Computed values

We ran revPBE on Cu3Au-type Ir3Sc and found that its bulk elastic modulus is 235 GPa.
We ran PBEsol on GaIn2Sb3 in P3m1, no. 156 and found that its heat of formation is -0.07 eV/atom.
When Sr2AsH in P4/mmm, no. 123 (ε_biax = -2% in the (001) plane) is calculated with PET-OMAD-S (machine-learned potential), the atomic volume is 24.6 A^3/atom.
When MoCsF3 in Pm-3m, no. 221 is calculated with PBEsol, the bulk elastic modulus is 90 GPa.
When Sn2Cu2Au3Ag in Pm, no. 6 (ε_biax = +1.5% in the (001) plane) is calculated with PET-MAD-S 1.6 (machine-learned potential), the atomic volume is 18.2 A^3/atom.
When GeSi2O6 in C222, no. 21 is calculated with PBEsol (remark: doubtful), the minimum first-shell coordination distance d_min of Ge is 1.731 Å and the distance from germanium to the furthest atom in its first coordination sphere is 1.731 Å.
We ran HSE06 on ordered ZrSn0.5Ge0.5O4 in I-42m, no. 121 and found that its theoretical electronic band gap is 3.85 eV.
We ran PET-OMat-S (machine-learned potential) on RuVSi in P31m, no. 157 (remark: doubtful) and found that its GH is 81.10 GPa, its Hill Young's modulus EH is 215.0 GPa, its Poisson's ratio (Voigt–Reuss–Hill average) is 0.325, its longitudinal acoustic velocity (polycrystalline average) is 6.556 km s⁻¹, its aggregate shear-wave velocity VS is 3.336 km s⁻¹ and its θD from elastic constants is 465.4 K.